RPBE//rev-vdW-DF2 gives H2* → 2 H* on N-precovered Ir(111) (5.8 N/nm²) (surface cell area 1.03 nm²) (remark: a stray imaginary mode, so a lower structure may lie near; the saddle is mainly another motion than the bond's breaking) an E_a from the adsorbed reactant of 0.12 eV.